Calculated properties

Task: estimate the DFT-r2SCAN result for a Ga atom (bonded to 4 O; 3.60 Å from the defect) at an O vacancy holding two H (charge 0; as two H on metals; the missing O was bonded to 2 In, 1 Ga and 1 Zn; nearest metals In at 1.8 Å, Ga at 2.1 Å, Zn at 2.4 Å, In at 2.4 Å and In at 3.4 Å) in amorphous In-Ga-Zn oxide (In:Ga:Zn = 2:3:1) (remark: not checked against measurements; a learned potential made the glass; with the core hole its sign may differ).
Answer: Ga 1s binding energy shift in the initial-state approximation, relative to the Ga mean in the pristine film 0.08 eV and ΔEB(Ga 1s, initial state) with respect to the same site in the defect-free cell -0.06 eV

Task: estimate the r²SCAN+rVV10 result for the reaction Ge-H* + BCl3 → Ge-Cl* + BHCl2 on H-capped germanium (100)-(2×1) surface, one H on each atom of the dimers (1.28 nm² surface unit cell).
Answer: r(Ge–Cl) for the bond formed, product structure 2.19 Å

Q: What does ωB97M-V//r²SCAN+rVV10 give for the reaction GaCl(g) → GaCl* (adsorption of a growth species) on clean GaAs(001)-c(4×4)β (1.28 nm² cell) (remark: not checked against measurements; includes a rearrangement of the surface)?
A: The adsorption energy E_ads (negative if bound) is -1.07 eV.

Q: What does r²SCAN+rVV10 give for a free-standing (001) film of 2 cation layers cut from polar orthorhombic (Pca21) Hf0.5Zr0.5O2 (polar axis c, Hf and Zr in alternate planes, with 1 × (F⁻ added on the positive face and O replaced by F on the negative face) per 26 Å² cell) (remark: not checked against measurements; it may have no barrier to the lower form; only metastable)?
A: The separation of cation layers 1 and 2 (layer 1 at the face with positive polarization charge) is 2.292 Å.